First-principles data

[r2SCAN meta-GGA] Sc5Mg4Ga (space group P4/mmm, No. 123): mean atoms-in-molecules (AIM) charge on Sc = 1.01 e, mean atoms-in-molecules (AIM) charge on Mg = -0.75 e, mean atoms-in-molecules (AIM) charge on Ga = -2.05 e
[r2SCAN meta-GGA] CrNi5Ir2 (space group Pbam): mean atoms-in-molecules (AIM) charge on Cr = 0.89 e, mean atoms-in-molecules (AIM) charge on Ni = 0.08 e, mean atoms-in-molecules (AIM) charge on Ir = -0.65 e